Simulation summary

## cubic OsZrSb in F-43m
r²SCAN results
mass per unit volume: 10.48 g cm⁻³
decomposition energy (negative if stable): 72 meV per atom
cohesive energy: 5.92 eV/atom
total density of states (TDOS) at E<sub>F</sub>: 1.28 per eV per atom

## orthorhombic AlLaBaO<sub>4</sub> in P2<sub>1</sub>2<sub>1</sub>2<sub>1</sub>
r²SCAN results
mass per unit volume: 5.83 g cm⁻³
decomposition energy (negative if stable): -12 meV per atom
cohesive energy: 6.40 eV/atom

## tetragonal ordered Hg<sub>0.5</sub>Zn<sub>0.5</sub>Se in P4<sub>1</sub>22
r²SCAN results
mass per unit volume: 6.37 g cm⁻³
decomposition energy (negative if stable): 84 meV per atom
cohesive energy: 2.22 eV/atom

## trigonal SnMgScLi<sub>2</sub>Sb in P3m1
HSE06 results
mass per unit volume: 4.48 g cm⁻³
decomposition energy (negative if stable): 55 meV per atom

## hexagonal Al<sub>10</sub>As<sub>4</sub>S<sub>9</sub> in P6<sub>3</sub>
r2SCAN+rVV10 results
mass per unit volume: 2.76 g cm⁻³
decomposition energy (negative if stable): 39 meV per atom
cohesive energy: 4.36 eV/atom

## cubic BeCd<sub>3</sub>Se<sub>4</sub> in P-43m
r2SCAN+rVV10 results
mass per unit volume: 5.47 g cm⁻³
decomposition energy (negative if stable): 37 meV per atom
cohesive energy: 3.07 eV/atom

## trigonal Ni<sub>9</sub>Mg<sub>2</sub>Ge<sub>7</sub> in P-3m1
GGA-PBEsol results
mass per unit volume: 7.14 g cm⁻³
decomposition energy (negative if stable): 55 meV per atom
total density of states (TDOS) at E<sub>F</sub>: 0.50 per eV per atom

## trigonal Li<sub>3</sub>GeSb<sub>3</sub>Te<sub>7</sub> in P3m1
r²SCAN results
mass per unit volume: 5.33 g cm⁻³
decomposition energy (negative if stable): 60 meV per atom
cohesive energy: 2.70 eV/atom

## monoclinic Nb<sub>2</sub>Ta<sub>3</sub>C<sub>4</sub>N in C2/m
r²SCAN results
mass per unit volume: 11.83 g cm⁻³
decomposition energy (negative if stable): 41 meV per atom
cohesive energy: 7.98 eV/atom
total density of states (TDOS) at E<sub>F</sub>: 0.30 per eV per atom

## trigonal Cu<sub>3</sub>KO<sub>2</sub> in P-3m1
r2SCAN+rVV10 results
mass per unit volume: 4.18 g cm⁻³
decomposition energy (negative if stable): 76 meV per atom
cohesive energy: 3.92 eV/atom

## Li2AcAlS4 in I-42m
r²SCAN results
mass per unit volume: 3.91 g cm⁻³
decomposition energy (negative if stable): 1 meV per atom
cohesive energy: 4.58 eV/atom

## NaLi3Ag2BiSb in P-4m2
r²SCAN results
mass per unit volume: 6.20 g cm⁻³
decomposition energy (negative if stable): 43 meV per atom
cohesive energy: 2.47 eV/atom
total density of states (TDOS) at E<sub>F</sub>: 0.00 per eV per atom

## KTaS2 in P63/mmc
r²SCAN results
mass per unit volume: 5.95 g cm⁻³
decomposition energy (negative if stable): 49 meV per atom
cohesive energy: 5.01 eV/atom

## tetragonal Cu<sub>4</sub>CaP<sub>2</sub> in P4<sub>2</sub>/mnm
r²SCAN results
mass per unit volume: 5.97 g cm⁻³
decomposition energy (negative if stable): -25 meV per atom
cohesive energy: 4.01 eV/atom
total density of states (TDOS) at E<sub>F</sub>: 0.16 per eV per atom

## monoclinic Ac<sub>2</sub>Te<sub>3</sub>S<sub>2</sub> in C2
r²SCAN results
mass per unit volume: 5.99 g cm⁻³
decomposition energy (negative if stable): 119 meV per atom
cohesive energy: 4.42 eV/atom

## monoclinic ordered Cs<sub>2</sub>Ga<sub>0.5</sub>Al<sub>0.5</sub>SbTe in C2
r²SCAN results
mass per unit volume: 4.22 g cm⁻³
decomposition energy (negative if stable): 24 meV per atom
cohesive energy: 2.70 eV/atom

## ZrC7 in P-43m
r²SCAN results
mass per unit volume: 4.45 g cm⁻³
cohesive energy: 5.92 eV/atom

## orthorhombic MnCs<sub>3</sub>O<sub>4</sub> in Pnma
r2SCAN+U results
mass per unit volume: 4.71 g cm⁻³
decomposition energy (negative if stable): 7 meV per atom

## In4GaAl3Te8I4Br4 in P3m1
r2SCAN+rVV10 results
mass per unit volume: 4.74 g cm⁻³
decomposition energy (negative if stable): 32 meV per atom
cohesive energy: 3.01 eV/atom

## orthorhombic In<sub>4</sub>S<sub>3</sub> in Pnnm
r²SCAN results
mass per unit volume: 5.05 g cm⁻³
decomposition energy (negative if stable): 17 meV per atom
cohesive energy: 3.23 eV/atom

## orthorhombic BeSiP<sub>2</sub> in Pca2<sub>1</sub>
r²SCAN results
mass per unit volume: 2.46 g cm⁻³
decomposition energy (negative if stable): -148 meV per atom
cohesive energy: 4.26 eV/atom

## hexagonal ZnKAs in P-6m2
r2SCAN+rVV10 results
mass per unit volume: 3.84 g cm⁻³
decomposition energy (negative if stable): 10 meV per atom
cohesive energy: 2.47 eV/atom

## CoTaO4 in I41md
r2SCAN+U results
mass per unit volume: 7.70 g cm⁻³

## ZrAs in Fm-3m
r2SCAN+rVV10 results
mass per unit volume: 6.84 g cm⁻³
decomposition energy (negative if stable): 63 meV per atom
cohesive energy: 5.81 eV/atom
total density of states (TDOS) at E<sub>F</sub>: 0.50 per eV per atom